Simulation summary

At the MACE-MPA-0 (machine-learned potential) level, YRu3Si2 (P6/mmm) (-0.5% (11-20) biaxial strain) shows a volume of 16.2 Å³/atom.

According to r2SCAN, Ti2Ni2AlP (R3m) has a calculated smallest direct gap of 0.519 eV.

At the GFN1-xTB (tight binding) level, TiWS3Se (P3m1) (+1.5% (0001) biaxial strain) shows a volume of 17.7 Å³/atom.

At the PBE level, rock salt PbTe (Fm-3m) (-1.5% (110) biaxial strain) shows an energy relative to the unstrained cell of 4.020 meV/atom and a mean in-plane stress, positive in tension of -1.234 GPa.